Simulation summary

compound	symmetry	functional	remark	excess enthalpy over a mechanical mixture of P-62m Ti3Cu2In3 and P-62m Ti3Cu2Pb3 [meV per atom]
orthorhombic Cu4In5PbTi6	Amm2, no. 38	PET-OMat-S (machine-learned potential)	doubtful: the cell and its end members may not have kept one structure	1.238